DFT results

Q: What does r2SCAN give for monoclinic Pt<sub>8</sub>InGa<sub>2</sub> (space group C2/m, no. 12)?
A: The real permittivity ε′ at 633 nm is -6.7 and the imaginary permittivity ε″ at 633 nm is 21.

Task: estimate the r2SCAN+rVV10 result for monoclinic IrTe<sub>2</sub>S<sub>6</sub> (space group C2/m, no. 12).
Answer: imaginary dielectric function ε<sub>2</sub> (interband only) at 0.5 eV 13, imaginary dielectric function ε<sub>2</sub> (interband only) at 0.75 eV 10, imaginary dielectric function ε<sub>2</sub> (interband only) at 1 eV 6.2, imaginary dielectric function ε<sub>2</sub> (interband only) at 1.25 eV 2.9, imaginary dielectric function ε<sub>2</sub> (interband only) at 1.5 eV 3.5 and imaginary dielectric function ε<sub>2</sub> (interband only) at 2 eV 4.2

Task: estimate the r2SCAN+rVV10 result for tetragonal zinc gallium telluride (space group I-42m, no. 121).
Answer: formation energy per atom -0.4 eV per atom

Q: What does r2SCAN give for hexagonal LaMn<sub>2</sub>Ir<sub>3</sub> (space group P6/mmm, no. 191)?
A: The site-resolved magnetic moment (La) is -0.06 μB and the site-resolved magnetic moment (Mn) is 3.49 μB.

Q: What does r2SCAN give for tetragonal Ca<sub>2</sub>LaAu<sub>2</sub> (space group P4/mbm, no. 127)?
A: The Ca 3d contribution to N(E<sub>F</sub>) in states per eV per Ca atom is 0.40, the La 5d contribution to N(E<sub>F</sub>) in states per eV per La atom is 1.45, the La 4f contribution to N(E<sub>F</sub>) in states per eV per La atom is 0.11 and the Au 5d contribution to N(E<sub>F</sub>) in states per eV per Au atom is 0.046.

Q: What does r2SCAN give for YPdGa2Al (space group I-4m2)?
A: The electric field gradient V<sub>zz</sub> at Ga is -0.51 ×10²¹ V/m², the gallium electric field gradient (EFG) asymmetry parameter is 0.11, the Ga NQCC (absolute value) is 2.12 MHz, the highest NQR transition frequency for Ga is 1.06 MHz, the electric field gradient V<sub>zz</sub> at Al is -0.27 ×10²¹ V/m² and the aluminum electric field gradient (EFG) asymmetry parameter is 0.00.

Q: What does r2SCAN give for MgZr2Pd3 (space group P4/mmm)?
A: The Zr 4d contribution to N(E<sub>F</sub>) in states per eV per Zr atom is 1.26 and the Pd 4d contribution to N(E<sub>F</sub>) in states per eV per Pd atom is 0.23.

Q: What does r2SCAN give for monoclinic La<sub>3</sub>Pd<sub>2</sub>Ag<sub>4</sub> (space group C2/m, no. 12)?
A: The average QTAIM charge of La is 1.51 e, the average QTAIM charge of Pd is -1.04 e and the average QTAIM charge of Ag is -0.61 e.

Q: What does r2SCAN give for tetragonal ScNi<sub>4</sub>Al<sub>8</sub> (space group I4/mmm, no. 139)?
A: The electric field gradient V<sub>zz</sub> at Sc is 0.46 ×10²¹ V/m², the scandium electric field gradient (EFG) asymmetry parameter is 0.00, the Sc NQCC (absolute value) is 2.42 MHz, the highest NQR transition frequency for Sc is 0.519 MHz, the electric field gradient V<sub>zz</sub> at Ni is -3.34 ×10²¹ V/m² and the nickel electric field gradient (EFG) asymmetry parameter is 0.25.

Q: What does r2SCAN+U+rVV10 give for Rb4FeTeCl12 (space group P4/mmm)?
A: The electric field gradient V<sub>zz</sub> at Te is 0.82 ×10²¹ V/m² and the tellurium electric field gradient (EFG) asymmetry parameter is 0.00.

Task: estimate the r2SCAN result for rhombohedral FrBO<sub>2</sub> (space group R-3c, no. 167).
Answer: calculated electronic band gap 3.9 eV

Q: What does r2SCAN+rVV10 shifted to the HSE06 gap give for monoclinic PbH<sub>2</sub>F<sub>6</sub> (space group C2/c, no. 15)?
A: The refractive index at 589 nm in a direction 34° from the a axis is 1.60, the index of refraction along b at a wavelength of 589 nm is 1.60 and the refractive index at 589 nm at 18° to the c axis is 1.67.

Task: estimate the r2SCAN result for tetragonal Ho<sub>4</sub>Si<sub>2</sub>O<sub>7</sub>S<sub>3</sub> (space group I4<sub>1</sub>/amd, no. 141).
Answer: electric field gradient V<sub>zz</sub> at Si 2.75 ×10²¹ V/m² and silicon electric field gradient (EFG) asymmetry parameter 0.96

Task: estimate the r2SCAN+rVV10 result for monoclinic K<sub>2</sub>C<sub>4</sub>O<sub>2</sub>S<sub>2</sub>·2H<sub>2</sub>O (space group P2<sub>1</sub>/c, no. 14).
Answer: energy above hull (E<sub>hull</sub>) 180 meV/atom, atomization energy per atom 4.56 eV per atom and calculated density 1.92 g/cm³

Q: What does r2SCAN+U give for NaInNpCl6 (space group P-31c)?
A: The In NQCC (absolute value) is 5.94 MHz, the highest NQR transition frequency for In is 0.989 MHz, the electric field gradient V<sub>zz</sub> at Cl is 5.22 ×10²¹ V/m², the chlorine electric field gradient (EFG) asymmetry parameter is 0.61, the Cl NQCC (absolute value) is 10.3 MHz and the highest NQR transition frequency for Cl is 5.46 MHz.

Task: estimate the r2SCAN result for Ba8Ag2Zn (space group C2/m).
Answer: bulk modulus K 12 GPa